DFT results

GaMn$_2$Ti$_3$ (space group P4/mmm)
functional: r2SCAN
mean atoms-in-molecules (AIM) basin volume for Ti: 10.3 Å^3
mean atoms-in-molecules (AIM) basin volume for Mn: 16.8 Å^3
mean atoms-in-molecules (AIM) basin volume for Ga: 18.9 Å^3